{"compound": "Mo6SrPS7", "space_group": "R-3, rhombohedral", "system": "far configuration", "method": "CHGNet 0.3.0 (machine-learned potential)", "remark": "doubtful: the cell, or its vacuum, may be too small for this result", "pairwise interaction energy ΔE_int (positive = repulsive) [eV]": -0.002}
{"compound": "Zn4KP3(11-20)", "space_group": "R-3m, rhombohedral", "system": "8.0 Å thick", "method": "HSE06 hybrid DFT", "calculated minimum direct energy gap [eV]": 1.842}
{"compound": "Bi2Se2Te(100)", "space_group": "Immm, orthorhombic", "system": "6.4 Å thick", "method": "HSE12s", "remark": "doubtful", "WF [eV]": 5.5}
{"compound": "NiBaGe", "system": "(001)-oriented film, ~8 Å thick, indexed on the ordered crystal's axes, outermost Ge replaced by Sn", "method": "HISS", "calculated energy gap [eV]": 0.0}
{"compound": "Al2Ni3Co2", "space_group": "C2/m, monoclinic", "method": "BEEF-vdW", "DOS within ~0.4 eV of E_F [states/eV per atom]": 0.868, "spin polarisation in the vicinity of the Fermi level [%]": -40.25, "max. atomic spin moment m_s [μ_B]": 1.346}
{"compound": "Ca3Ba3As2P4", "space_group": "P-62m, hexagonal", "system": "Lu at the Ba position (Lu_Ba), 16.7% Lu doping", "method": "PBEsol+D3", "calculated gap between the highest occupied and lowest unoccupied levels [eV]": 0.000}
{"compound": "Al3As2Sb(10-10)", "space_group": "P63mc, hexagonal", "system": "3.6 Å thick", "method": "HLE16", "ionization energy [eV]": 6.4}
{"compound": "ε-FeSi", "space_group": "P213", "system": "Cu substituting for Si, 1 in 16", "method": "r2SCAN meta-GGA", "remark": "doubtful: the moment doesn't fit the electron count, so bands are partly filled on this k-mesh", "total spin moment per cell [μ_B]": 20.55, "max. atomic spin moment m_s [μ_B]": 2.187}
{"compound": "WNi2", "space_group": "Immm", "system": "(110) surface, 6.4 Å film", "method": "r2SCAN meta-GGA", "average nearest-neighbor distance [Å]": 2.516, "slab thickness d between the centres of the outermost atoms [Å]": 4.155, "closest atom–atom distance [Å]": 2.504}
{"compound": "AlYMg(10-10)", "space_group": "P63/mmc, hexagonal", "system": "17.4 Å thick", "method": "PET-OMAD-S (machine-learned potential)", "specific surface energy [J/m²]": 1.3}
{"compound": "Al3In5As8", "space_group": "R3m, rhombohedral", "system": "Si at the As position (Si_As) (site 3 of 8), 1/24 substitution", "method": "r2SCAN meta-GGA", "cell length a [Å]": 4.201, "lattice constant c [Å]": 82.52, "average of the 4 shortest interatomic distances from the doping site [Å]": 2.504, "relative change in volume per atom [%]": -0.026}
{"compound": "Ta2VC2", "space_group": "R-3m", "system": "(11-20) surface, 9.2 Å film", "method": "HISS+SOC", "WF [eV]": 3.5}
{"compound": "Ga3Al5As6Sb2", "space_group": "Cm, monoclinic", "method": "GFN1-xTB (tight binding)", "energy relative to the composition-weighted average of Ga4As3Sb and Al4As3Sb in their Pm forms [meV atom⁻¹]": -29.13}
{"compound": "ZnRuLa(10-10)", "space_group": "P-62m, hexagonal", "system": "18.0 Å thick", "method": "r2SCAN meta-GGA", "average nearest-neighbor distance [Å]": 2.653, "slab thickness d between the centres of the outermost atoms [Å]": 17.24, "closest atom–atom distance [Å]": 2.530}
{"compound": "Cu8AgPt3(001)", "space_group": "C2/m, monoclinic", "system": "19.2 Å thick", "method": "HSE06 hybrid DFT", "remark": "doubtful: it includes the strain energy of another functional's geometry", "specific surface energy [J/m²]": 1.4}
{"compound": "L12 PtFe3", "system": "Ti at the Pt position (Ti_Pt), 1/8 substitution", "method": "PBEsol+DMFT", "largest long-lived d-shell local moment in the paramagnetic state [μ_B]": 2.211, "largest instantaneous d-shell magnetic moment [μ_B]": 2.609}
{"compound": "TiRu3P2", "space_group": "Pmc21", "method": "vdW-DF3-opt2", "remark": "doubtful: it includes the strain energy of another functional's geometry", "E_f [eV/atom]": -0.8}
{"compound": "RhRuTaGe", "system": "(100)-oriented film, approximately 8 Å thick", "method": "rev-vdW-DF2", "DOS within ~0.2 eV of E_F [states/eV per atom]": 0.733}
{"compound": "In2Sc3Te6(110)", "space_group": "C2/m, monoclinic", "system": "17.8 Å thick", "method": "DFT (PBEsol)", "WF [eV]": 4.7}
{"compound": "TiZrN2(001)", "space_group": "I41/amd, tetragonal", "system": "10.9 Å thick", "method": "DFT (PBEsol)", "DOS within ~0.2 eV of E_F [states/eV per atom]": 0.408}
{"compound": "Ti4ZrN2", "space_group": "R-3m, rhombohedral", "system": "W at the Ti position (W_Ti) (site 2 of 2), 1/16 substitution", "method": "MACE-MPA-0 (machine-learned potential)", "substitution energy [eV]": 1.7}
{"compound": "GaCuU(10-10)", "space_group": "P63/mmc, hexagonal", "system": "4.0 Å thick", "method": "r2SCAN meta-GGA", "WF [eV]": 4.6}
{"compound": "PtNi8", "space_group": "I4/mmm", "system": "(101) surface, 12.8 Å film", "method": "EV93", "WF [eV]": 4.1}
{"compound": "Ni15SiAl16", "space_group": "Fm-3m, cubic", "method": "TM", "DOS within ~0.4 eV of E_F [states/eV per atom]": 0.377}